Computed values

| Formula | Symmetry | System | Functional | Remark | Substitutional energy [eV] |
|---|---|---|---|---|---|
| AgCu<sub>2</sub>Sn | Pmn2<sub>1</sub> | germanium atom occupying a tin lattice site, 1 out of 8 | PET-OMat-S (machine-learned potential) | - | 0.22 |
| CdZn<sub>5</sub>O<sub>6</sub> | P3m1 | iron atom occupying a zinc lattice site (site 1 of 5), 1 out of 15 | DFT-PBEsol | doubtful: it includes the strain energy of another functional's geometry | 0.81 |
| Pt<sub>2</sub>PbO<sub>4</sub> | P-1 | tin atom occupying a platinum lattice site (site 3 of 4), 1 out of 8 | DFT-PBEsol | - | -0.91 |
| NaLiHg | P-6m2 | indium atom occupying a lithium lattice site, 1 out of 12 | PET-OMAD-S (machine-learned potential) | - | -0.12 |
| Ge<sub>2</sub>STe | Cm | indium atom occupying a germanium lattice site (site 4 of 4), 1 out of 16 | DFT-PBEsol | - | -0.07 |
| B<sub>3</sub>N<sub>2</sub>P | P3m1 | silicon atom occupying a phosphorus lattice site, 1 out of 4 | r2SCAN+rVV10 | doubtful: it includes the strain energy of another functional's geometry | 1.46 |
| Al4P2AsSb | R3m | Se substituting for Sb, 1 in 4 | DFT-PBE | - | -0.69 |
| ZrTaC<sub>2</sub> | P-3m1 | hafnium atom occupying a zirconium lattice site (site 2 of 2), 1 out of 9 | DFT-PBEsol | - | -0.13 |
| WMoO<sub>6</sub> | P4/nmm | vanadium atom occupying a molybdenum lattice site, 1 out of 4 | PET-OMAD-S (machine-learned potential) | - | 0.65 |
| silicon | - | substitutional aluminum, 1 out of 32 | DFT (LDA) | doubtful: it includes the strain energy of another functional's geometry | 0.85 |
| rock-salt silver chloride | Fm-3m | gold atom occupying a silver lattice site, 1 out of 16 | PBEsol+D3(BJ) | doubtful: it includes the strain energy of another functional's geometry | 1.49 |
| GaZnInO4 | R3m | P substituting for O (next to 1 Ga and 3 In), 1 in 16 | MACE-MPA-0 (machine-learned potential) | - | 5.54 |
| ZrAg | R-3m | Hf substituting for Zr, 1 in 16 | DFT-PBEsol | - | 0.13 |
| Mg<sub>3</sub>ZnO<sub>4</sub> | Pm-3m | indium atom occupying a zinc lattice site, 1 out of 4 | DFT-r2SCAN | doubtful: it includes the strain energy of another functional's geometry | 2.77 |
| ScTiN<sub>2</sub> | Pmmn | magnesium atom occupying a titanium lattice site, 1 out of 8 | SevenNet-l3i5 (machine-learned potential) | - | 1.72 |
| GaAlP2 | R3m | Se substituting for P (next to 3 Al and 1 Ga), under +4.5% of biaxial strain in the (0001) plane ({111} on the underlying cubic axes), 1 in 14 | DFT-PBE | doubtful: it includes the strain energy of another functional's geometry | 0.56 |
| baddeleyite (zirconia) | - | niobium atom occupying a zirconium lattice site, 1 out of 8 | DFT (LDA) | doubtful: it includes the strain energy of another functional's geometry | 3.30 |
| La<sub>6</sub>GaAs | P4/mmm | germanium atom occupying an arsenic lattice site, 1 out of 4 | DFT-PBE | - | 0.67 |
| Ga2Al5As5Sb2 | Cm | Sn substituting for Al (site 1 of 5), 1 in 15 | PET-OMat-S (machine-learned potential) | - | 1.13 |
| Ga4NAs2Sb | Pmm2 | Cd substituting for Ga (next to 2 N), 1 in 16 | DFT-PBEsol | - | -0.07 |
| GaAlSb<sub>2</sub> | R3m | germanium atom occupying a gallium lattice site, 1 out of 7 | DFT-PBE | - | 0.97 |
| HfZrTi2Si8 | Cm | V substituting for Ti, 1 in 4 | MACE-MPA-0 (machine-learned potential) | - | 1.07 |
| Co<sub>2</sub>Cu | P-3m1 | nickel atom occupying a cobalt lattice site, 1 out of 18 | DFT-r2SCAN | doubtful: it includes the strain energy of another functional's geometry | -0.05 |
| Nb<sub>2</sub>CN | Imm2 | oxygen atom occupying a nitrogen lattice site, 1 out of 8 | DFT-PBE | - | -2.02 |
| InAl<sub>2</sub>As<sub>3</sub> | P3m1 | lead atom occupying an aluminum lattice site (site 1 of 2), biaxially strained by -1% in the (0001) plane ({111} in cubic notation), substituted fraction 1/8 | PET-OMat-S+D3(BJ) (machine-learned potential) | - | 1.69 |
| Au2P3 | C2/m | Pd substituting for Au (2-fold site), 1 in 12 | PET-OMat-S (machine-learned potential) | - | -0.25 |
| C15 MgZn<sub>2</sub> | Fd-3m | silver atom occupying a zinc lattice site, 1 out of 16 | DFT-PBE | doubtful | -0.16 |
| Pt<sub>3</sub>SSe<sub>3</sub>Te<sub>2</sub> | P3m1 | antimony atom occupying a selenium lattice site (site 3 of 3), 1 out of 12 | PET-OMAD-S (machine-learned potential) | doubtful: it includes the strain energy of another functional's geometry | 0.15 |
| Si5GeN8 | Pm | O substituting for N (site 1 of 8), 1 in 16 | PBE+D3 | doubtful: it includes the strain energy of another functional's geometry | 0.16 |
| Ti<sub>8</sub>Si<sub>7</sub>Ge | C2/m | gallium atom occupying a silicon lattice site (site 3 of 4), 1 out of 14 | DFT (LDA) | doubtful: it includes the strain energy of another functional's geometry | 0.13 |
| willemite-II silicon nitride | - | gallium atom occupying a silicon lattice site, 1 out of 12 | DFT-PBE | - | 2.98 |
| tungsten diselenide | - | vanadium atom occupying a tungsten lattice site in a sheet, 1 out of 12 | DFT-PBEsol | - | -0.20 |